r²SCAN+rVV10 gives InLa5Te4 (space group I4/m) a ρ of 6.41 g cm⁻³, a formation energy with respect to competing phases of 0 meV per atom, a cohesion energy of 4.99 eV/atom and an electronic DOS g(E_F) of 0.45 per eV per atom.
rev-vdW-DF2 gives Bi10Se3 (space group R-3m) a magnetic moment of 0.00 μB/atom.
r²SCAN+rVV10 gives CdClSbSe2 (space group Pnma) a magnetic moment of 0.00 μB/atom.
r²SCAN+rVV10 predicts that HgLi2Pb (space group Fm-3m) has a volume of 19.2 Å^3/atom.